Relaxed structures from a DFT study of the ligand transfer F* + AlCl2(CH3) → Cl* + AlFCl(CH3), which hands Cl to a top Zr atom (originally bonded to 5 F and 3 O) on fluorinated monoclinic ZrO2(-111), with 18.0 F per nm²

They can include metastable forms and reference structures, such as a clean host or a free molecule. Learned potentials proposed many of the starting structures, and made any amorphous part.

A slab (AlCCl2F48H3O48Zr36), relaxed in r2SCAN+rVV10 with the first 48 atoms held:
139
Lattice="11.9703 0 0 -4.9808 11.1149 0 0 0 27.5" pbc="T T F"
F 9.416 1.998 6.005
F 3.769 5.708 6.004
F -1.879 9.416 6
F 6.556 1.361 6.582
F 0.907 5.067 6.582
F 7.224 8.771 6.582
F 2.499 2.951 6.812
F 8.819 6.657 6.812
F 3.168 10.36 6.813
F -0.054 2.424 6.918
F 6.268 6.127 6.92
F 0.618 9.832 6.919
F 1.662 0.015 7.116
F 7.983 3.722 7.116
F 2.332 7.427 7.116
F 10.669 0.321 7.457
F 5.018 4.027 7.456
F -0.633 7.733 7.457
Zr 9.733 2.516 7.792
Zr 4.082 6.221 7.793
Zr -1.568 9.925 7.79
O 4.276 0.652 7.855
O -1.375 4.358 7.854
O 4.945 8.062 7.856
Zr 6.382 0.217 8.083
Zr 0.73 3.923 8.081
Zr 7.05 7.628 8.082
Zr 3.832 2.529 8.253
Zr -1.818 6.235 8.253
Zr 4.502 9.94 8.254
F 8.421 0.907 8.529
F 2.77 4.612 8.528
F -2.88 8.319 8.529
Zr 0.496 0.382 8.725
Zr 6.815 4.087 8.724
Zr 1.165 7.793 8.724
F 1.828 2.098 8.913
F 8.149 5.802 8.914
F 2.499 9.507 8.915
O 5.924 2.207 8.965
O 0.273 5.912 8.964
O 6.593 9.617 8.966
O -0.662 2.122 9.224
O 5.658 5.827 9.225
O 0.008 9.533 9.225
O 8.57 3.279 9.473
O 2.92 6.984 9.473
O -2.73 10.69 9.473
O 3.851 2.958 10.204
O -1.793 6.673 10.191
O 4.521 10.373 10.218
O 1.007 3.948 10.519
O 7.322 7.658 10.518
O 6.674 0.255 10.552
O 0.219 0.288 10.845
O 6.548 3.984 10.84
O 0.895 7.702 10.841
Zr -0.083 5.726 11.126
Zr 5.534 2.03 11.15
Zr 6.219 9.437 11.164
O 4.245 0.465 11.3
Zr -0.28 2.366 11.335
O -1.408 4.17 11.295
Zr 6.032 6.068 11.32
O 4.923 7.869 11.319
Zr 0.399 9.785 11.351
Zr 8.621 3.547 11.514
O 4.064 5.441 11.531
Zr 2.953 7.243 11.544
Zr -2.692 10.949 11.543
O 9.716 1.735 11.566
O -1.564 9.149 11.575
Zr -2.868 7.588 11.731
Zr 8.453 0.143 11.787
Zr 2.791 3.882 11.769
O 1.785 1.906 12.022
O 8.097 5.608 12.014
O 2.457 9.309 12.05
O 7.329 1.963 12.42
O 1.664 5.663 12.377
O -3.967 9.37 12.369
O 4.507 2.952 12.712
O -1.184 6.613 12.671
O 5.13 10.309 12.757
O -0.235 2.692 13.379
O 6.027 6.254 13.389
O 0.469 10.136 13.398
O 3.314 7.457 13.636
O 2.639 0.08 13.666
O 8.902 3.756 13.663
F 0.166 0.132 13.937
O 2.39 3.704 13.905
O -3.254 7.379 13.86
F 0.804 7.542 13.939
O 3.063 11.082 13.987
Zr 1.496 1.835 14.115
Zr 7.794 5.541 14.115
F 6.481 3.775 14.24
Zr 2.18 9.2 14.164
F -0.125 4.993 14.357
F 6.279 8.624 14.354
F 5.579 1.4 14.505
Zr 7.722 1.99 14.56
Zr -1.189 7.052 14.623
O 9.754 1.56 14.741
Zr 4.422 3.394 14.739
Zr 1.923 5.723 14.775
Zr -3.62 9.372 14.752
Zr 5.244 10.766 14.772
O -1.509 8.958 14.859
O 3.994 5.307 15.031
Zr -1.401 3.402 15.119
Zr 4.899 7.106 15.102
Zr -0.715 10.829 15.116
F 3.216 1.849 15.426
F -2.386 5.521 15.406
F 4.021 9.2 15.357
F 0.29 2.127 15.735
F 6.692 5.986 15.75
F 1.007 9.62 15.753
F 2.633 7.276 15.915
F 8.481 3.283 15.998
F 6.812 10.214 15.993
F -2.731 10.753 16.025
F 0.154 6.655 16.056
F -3.609 8.139 16.227
F 7.255 1.016 16.338
F 1.749 4.542 16.258
F 5.345 3.194 16.411
F 4.642 0.291 16.877
F -1.056 3.889 16.903
F 5.144 7.562 16.914
Cl 9.805 0.21 17.418
Al 7.714 0.711 18.076
Cl 1.938 9.993 18.725
H 6.647 2.86 18.842
H 8.399 3.044 18.766
C 7.596 2.361 19.051
H 7.655 2.2 20.129

A slab (AlCCl2F48H3O48Zr36), relaxed in r2SCAN+rVV10 with the first 48 atoms held:
139
Lattice="11.9703 0 0 -4.9808 11.1149 0 0 0 27.5" pbc="T T F"
F 9.416 1.998 6.005
F 3.769 5.708 6.004
F -1.879 9.416 6
F 6.556 1.361 6.582
F 0.907 5.067 6.582
F 7.224 8.771 6.582
F 2.499 2.951 6.812
F 8.819 6.657 6.812
F 3.168 10.36 6.813
F -0.054 2.424 6.918
F 6.268 6.127 6.92
F 0.618 9.832 6.919
F 1.662 0.015 7.116
F 7.983 3.722 7.116
F 2.332 7.427 7.116
F 10.669 0.321 7.457
F 5.018 4.027 7.456
F -0.633 7.733 7.457
Zr 9.733 2.516 7.792
Zr 4.082 6.221 7.793
Zr -1.568 9.925 7.79
O 4.276 0.652 7.855
O -1.375 4.358 7.854
O 4.945 8.062 7.856
Zr 6.382 0.217 8.083
Zr 0.73 3.923 8.081
Zr 7.05 7.628 8.082
Zr 3.832 2.529 8.253
Zr -1.818 6.235 8.253
Zr 4.502 9.94 8.254
F 8.421 0.907 8.529
F 2.77 4.612 8.528
F -2.88 8.319 8.529
Zr 0.496 0.382 8.725
Zr 6.815 4.087 8.724
Zr 1.165 7.793 8.724
F 1.828 2.098 8.913
F 8.149 5.802 8.914
F 2.499 9.507 8.915
O 5.924 2.207 8.965
O 0.273 5.912 8.964
O 6.593 9.617 8.966
O -0.662 2.122 9.224
O 5.658 5.827 9.225
O 0.008 9.533 9.225
O 8.57 3.279 9.473
O 2.92 6.984 9.473
O -2.73 10.69 9.473
O 3.85 2.969 10.192
O -1.799 6.674 10.219
O 4.526 10.371 10.195
O 6.654 0.234 10.497
O 0.998 3.958 10.52
O 7.34 7.653 10.542
O 0.227 0.285 10.838
O 6.544 3.999 10.835
O 0.893 7.701 10.844
Zr 5.558 2.015 11.117
Zr 6.232 9.428 11.132
Zr -0.112 5.741 11.166
O 4.246 0.463 11.283
Zr -0.285 2.367 11.316
O -1.402 4.166 11.324
Zr 6.045 6.074 11.34
O 4.92 7.876 11.311
Zr 0.386 9.774 11.331
O 9.723 1.733 11.543
Zr 8.598 3.528 11.531
Zr 2.959 7.247 11.544
Zr -2.691 10.956 11.54
O 4.078 5.446 11.568
O -1.576 9.151 11.574
Zr 8.422 0.18 11.738
Zr 2.775 3.884 11.738
Zr -2.852 7.582 11.806
O 1.756 1.916 12.035
O 8.116 5.596 12.045
O 2.454 9.322 12.031
O 7.312 1.949 12.338
O 1.682 5.67 12.373
O -3.97 9.371 12.399
O 4.482 2.921 12.67
O 5.148 10.356 12.671
O -1.186 6.627 12.762
O -0.282 2.619 13.402
O 6.097 6.369 13.395
O 0.429 10.086 13.391
O 2.689 0.138 13.637
O 8.966 3.686 13.643
O 3.307 7.487 13.679
O 8.056 0.013 13.897
O 2.416 3.679 13.871
F 6.506 3.81 13.942
F 0.826 7.563 13.935
F 0.18 0.119 13.971
O -3.256 7.389 13.969
Zr 7.83 5.523 14.127
Zr 2.175 9.251 14.129
Zr 1.518 1.828 14.15
F 6.185 8.731 14.348
F 5.569 1.294 14.364
F -0.019 4.949 14.365
Zr 4.51 3.35 14.615
Zr 5.147 10.774 14.626
Zr 2.026 5.684 14.747
Zr 7.614 1.993 14.808
Zr -1.101 7.09 14.78
Zr -3.714 9.397 14.762
O 4.135 5.241 14.911
O -1.608 8.983 14.944
O 9.728 1.549 15.039
Zr -1.404 3.375 15.004
Zr 4.937 7.104 15.134
Zr -0.743 10.817 15.083
F -2.277 5.425 15.235
F 3.299 1.884 15.441
F 3.939 9.293 15.432
F 0.99 9.559 15.743
F 0.329 2.263 15.763
F 6.687 5.884 15.755
F -2.921 10.898 15.934
F 5.893 2.957 16.046
F 8.468 3.453 15.997
F 0.497 6.578 15.993
F 2.918 7.071 16.028
F 6.448 10.439 16.084
F 1.965 4.471 16.238
F 7.459 0.817 16.289
F 7.923 8.342 16.275
F 4.567 0.194 16.874
F -0.958 4.136 16.889
F 5.31 7.658 16.894
Cl -1.79 7.125 17.441
Al -1.098 5.183 18.372
H 1.322 5.919 18.589
C 0.632 5.33 19.196
H 1.081 4.344 19.344
Cl 9.182 4.37 19.324
H 0.561 5.805 20.177

A slab (AlCCl2F48H3O48Zr36), relaxed in r2SCAN+rVV10 with the first 48 atoms held:
139
Lattice="11.9703 0 0 -4.9808 11.1149 0 0 0 27.5" pbc="T T F"
F 9.416 1.998 6.005
F 3.769 5.708 6.004
F -1.879 9.416 6
F 6.556 1.361 6.582
F 0.907 5.067 6.582
F 7.224 8.771 6.582
F 2.499 2.951 6.812
F 8.819 6.657 6.812
F 3.168 10.36 6.813
F -0.054 2.424 6.918
F 6.268 6.127 6.92
F 0.618 9.832 6.919
F 1.662 0.015 7.116
F 7.983 3.722 7.116
F 2.332 7.427 7.116
F 10.669 0.321 7.457
F 5.018 4.027 7.456
F -0.633 7.733 7.457
Zr 9.733 2.516 7.792
Zr 4.082 6.221 7.793
Zr -1.568 9.925 7.79
O 4.276 0.652 7.855
O -1.375 4.358 7.854
O 4.945 8.062 7.856
Zr 6.382 0.217 8.083
Zr 0.73 3.923 8.081
Zr 7.05 7.628 8.082
Zr 3.832 2.529 8.253
Zr -1.818 6.235 8.253
Zr 4.502 9.94 8.254
F 8.421 0.907 8.529
F 2.77 4.612 8.528
F -2.88 8.319 8.529
Zr 0.496 0.382 8.725
Zr 6.815 4.087 8.724
Zr 1.165 7.793 8.724
F 1.828 2.098 8.913
F 8.149 5.802 8.914
F 2.499 9.507 8.915
O 5.924 2.207 8.965
O 0.273 5.912 8.964
O 6.593 9.617 8.966
O -0.662 2.122 9.224
O 5.658 5.827 9.225
O 0.008 9.533 9.225
O 8.57 3.279 9.473
O 2.92 6.984 9.473
O -2.73 10.69 9.473
O 3.851 2.96 10.2
O -1.799 6.673 10.198
O 4.521 10.372 10.2
O 6.659 0.244 10.521
O 1.006 3.945 10.511
O 7.325 7.652 10.511
O 0.223 0.291 10.84
O 6.545 3.989 10.841
O 0.889 7.696 10.837
Zr 5.559 2.02 11.126
Zr -0.095 5.726 11.124
Zr 6.229 9.426 11.123
O 4.252 0.463 11.312
Zr -0.294 2.364 11.338
O -1.399 4.164 11.287
Zr 6.036 6.066 11.34
O 4.921 7.869 11.312
Zr 0.384 9.769 11.338
Zr 8.613 3.545 11.546
Zr 2.955 7.243 11.541
Zr -2.695 10.95 11.544
O 9.719 1.734 11.555
O 4.07 5.438 11.562
O -1.583 9.147 11.562
Zr 2.767 3.886 11.747
Zr -2.883 7.589 11.75
Zr 8.42 0.171 11.754
O 1.766 1.913 12.041
O 8.095 5.615 12.027
O 2.445 9.307 12.03
O 7.33 1.958 12.384
O 1.666 5.659 12.362
O -3.983 9.374 12.366
O 4.479 2.938 12.683
O -1.182 6.631 12.684
O 5.144 10.331 12.685
O -0.27 2.641 13.424
O 6.069 6.322 13.404
O 0.403 10.012 13.404
O 9.058 3.839 13.645
O 2.669 0.094 13.653
O 3.329 7.473 13.656
O 2.402 3.699 13.901
O -3.254 7.403 13.899
F 0.841 7.497 13.943
O 3.041 11.067 13.891
F 0.174 0.119 13.978
F 6.525 3.801 13.954
Zr 1.515 1.827 14.136
Zr 7.844 5.528 14.146
Zr 2.168 9.205 14.148
F 5.546 1.263 14.335
F 6.22 8.681 14.346
F -0.108 4.977 14.383
Zr 4.506 3.365 14.623
Zr -1.159 7.061 14.63
Zr 5.153 10.755 14.621
O 9.68 1.544 14.79
Zr 7.586 1.948 14.763
Zr 1.948 5.682 14.793
Zr -3.715 9.381 14.814
O 4.061 5.239 15.008
O -1.609 8.944 15.022
Zr -1.424 3.337 15.133
Zr 4.913 7.08 15.102
Zr -0.749 10.785 15.096
F 3.299 1.887 15.424
F 3.963 9.269 15.425
F -2.373 5.605 15.455
F 0.38 2.285 15.767
F 6.663 5.865 15.754
F 1.004 9.577 15.758
F 8.444 3.451 15.93
F 5.875 2.917 16.038
F 2.757 7.163 15.969
F 6.517 10.336 16.05
F -2.907 10.878 15.969
F 0.219 6.686 16.053
F 7.469 0.792 16.258
F 1.835 4.551 16.311
F 8.086 8.216 16.295
F -0.801 4.338 16.84
F 4.577 0.218 16.867
F 5.25 7.61 16.879
Cl 10.185 1.84 17.71
Al -1.03 3.747 18.542
H 1.365 3.013 18.899
Cl 9.339 4.948 19.203
C 0.662 3.645 19.448
H 1.114 4.636 19.547
H 0.563 3.232 20.454

A slab (AlCCl2F48H3O48Zr36), relaxed in r2SCAN+rVV10 with the first 48 atoms held:
139
Lattice="11.9703 0 0 -4.9808 11.1149 0 0 0 27.5" pbc="T T F"
F 9.416 1.998 6.005
F 3.769 5.708 6.004
F -1.879 9.416 6
F 6.556 1.361 6.582
F 0.907 5.067 6.582
F 7.224 8.771 6.582
F 2.499 2.951 6.812
F 8.819 6.657 6.812
F 3.168 10.36 6.813
F -0.054 2.424 6.918
F 6.268 6.127 6.92
F 0.618 9.832 6.919
F 1.662 0.015 7.116
F 7.983 3.722 7.116
F 2.332 7.427 7.116
F 10.669 0.321 7.457
F 5.018 4.027 7.456
F -0.633 7.733 7.457
Zr 9.733 2.516 7.792
Zr 4.082 6.221 7.793
Zr -1.568 9.925 7.79
O 4.276 0.652 7.855
O -1.375 4.358 7.854
O 4.945 8.062 7.856
Zr 6.382 0.217 8.083
Zr 0.73 3.923 8.081
Zr 7.05 7.628 8.082
Zr 3.832 2.529 8.253
Zr -1.818 6.235 8.253
Zr 4.502 9.94 8.254
F 8.421 0.907 8.529
F 2.77 4.612 8.528
F -2.88 8.319 8.529
Zr 0.496 0.382 8.725
Zr 6.815 4.087 8.724
Zr 1.165 7.793 8.724
F 1.828 2.098 8.913
F 8.149 5.802 8.914
F 2.499 9.507 8.915
O 5.924 2.207 8.965
O 0.273 5.912 8.964
O 6.593 9.617 8.966
O -0.662 2.122 9.224
O 5.658 5.827 9.225
O 0.008 9.533 9.225
O 8.57 3.279 9.473
O 2.92 6.984 9.473
O -2.73 10.69 9.473
O 3.855 2.961 10.201
O -1.795 6.677 10.192
O 4.522 10.376 10.217
O 6.674 0.255 10.55
O 1.008 3.947 10.514
O 7.322 7.657 10.522
O 0.219 0.289 10.845
O 6.55 3.987 10.842
O 0.896 7.703 10.841
Zr 5.539 2.027 11.146
Zr -0.085 5.726 11.122
Zr 6.217 9.44 11.168
O 4.244 0.463 11.29
Zr -0.279 2.367 11.337
O -1.406 4.171 11.287
Zr 6.037 6.07 11.325
O 4.921 7.87 11.319
Zr 0.396 9.787 11.343
Zr 8.622 3.551 11.515
O 4.07 5.438 11.542
Zr 2.955 7.238 11.54
Zr -2.694 10.947 11.543
O 9.719 1.739 11.566
O -1.565 9.148 11.577
Zr -2.872 7.591 11.741
Zr 8.459 0.151 11.788
Zr 2.791 3.878 11.762
O 1.783 1.905 12.02
O 8.102 5.61 12.025
O 2.46 9.313 12.044
O 7.332 1.963 12.417
O 1.663 5.657 12.368
O -3.969 9.371 12.368
O 4.497 2.929 12.705
O -1.181 6.615 12.672
O 5.13 10.32 12.757
O -0.239 2.688 13.388
O 6.055 6.294 13.391
O 0.462 10.136 13.396
O 3.293 7.431 13.632
O 2.645 0.082 13.664
O 8.931 3.755 13.652
O 2.395 3.703 13.899
O -3.245 7.389 13.882
F 0.81 7.553 13.926
F 0.168 0.126 13.961
O 3.072 11.099 13.991
Zr 1.503 1.836 14.113
Zr 7.81 5.536 14.129
Zr 2.185 9.21 14.137
F 6.475 3.79 14.15
F -0.104 4.995 14.373
F 6.293 8.655 14.376
F 5.602 1.392 14.515
Zr 7.718 2.016 14.571
Zr -1.171 7.067 14.617
Zr 4.436 3.391 14.723
O 9.751 1.589 14.83
Zr 1.948 5.728 14.753
Zr -3.637 9.385 14.788
Zr 5.232 10.777 14.788
O -1.517 8.968 14.901
O 4.023 5.302 14.993
Zr -1.395 3.418 15.14
Zr 4.913 7.103 15.092
Zr -0.716 10.833 15.11
F 4.027 9.157 15.288
F 3.24 1.845 15.424
F -2.359 5.536 15.393
F 0.315 2.138 15.73
F 1.043 9.637 15.748
F 6.691 5.968 15.753
F 8.392 3.397 15.946
F 2.675 7.244 15.934
F 0.179 6.687 16.048
F 6.762 10.267 16.047
F -2.759 10.786 16.024
F 1.818 4.56 16.254
F -3.656 8.169 16.264
F 7.31 1.045 16.372
F 5.419 3.196 16.359
F 4.503 11.046 16.803
F 4.631 0.233 16.894
F 5.178 7.588 16.899
Cl -1.038 3.918 17.399
Al 8.089 0.312 17.844
H 2.514 8.935 17.907
C 2.281 9.822 18.499
H 1.194 9.919 18.542
Cl 8.564 1.921 19.091
H 2.631 9.632 19.517
